Compound  Symmetry  Theory  Bulk modulus [GPa]
Mg3Pt4Ga  R3  r2SCAN  135
AgHg2InTe4  I-42m  r2SCAN+rVV10  44
Sc2CO  R-3m, #166  r2SCAN  173
Cs3Ag2F6  I4/mmm, #139  r2SCAN+rVV10  45
HgReO4  P2_1/c, #14  r2SCAN+rVV10  26
ErCrF6  Fm-3m  r2SCAN+U  102
Cs2SrTa2O7  I4/mmm, #139  r2SCAN  69
rock-salt ScSe  Fm-3m  PBEsol  92
tetragonal PbSnF4  -  r2SCAN+rVV10  38
double perovskite Sr2LaBiO6  -  r2SCAN  117
Y8C3O2  C2/m  LDA  92
Ca2CoSi2O7  P-421m  r2SCAN  97
Y2CuGe3  Fmmm  r2SCAN  93
Hf2TiC2  C2/m, #12  r2SCAN+rVV10  191
Zr3Ni2Zn9  Immm  r2SCAN  122
Ba9In4  I4/m, #87  r2SCAN+rVV10  18
Cd3ZnS4  P-43m  r2SCAN+rVV10  67
Sr3CuZn3  Imm2, #44  r2SCAN  30
ThCu5Sn  Pnma  r2SCAN  125
Na7Sr8Mn8AgH48  Cm, #8  r2SCAN  36
CaMgGe  Pnma, #62  r2SCAN  51
γ-BaAlF5  -  r2SCAN  61
PrNi2Ge2  I4/mmm, #139  r2SCAN  120
GdAuGa2  Cmcm, #63  r2SCAN  97
TaRuP  Pnma, #62  r2SCAN  285
Ag2W2O7  P-1, #2  r2SCAN  66
Lu2Fe2P2N  C2/m, #12  r2SCAN  113
Cu4O3  I4_1/amd, #141  PBEsol  138
spinel LiCrGeO4  Imma, #74  r2SCAN+U+rVV10  153
ZnGaAsS  R3m, #160  r2SCAN+rVV10  76
ordered TiGe0.25Si0.75  P2_1/m, #11  PBEsol  152
UIrAl  P-62m, #189  r2SCAN  143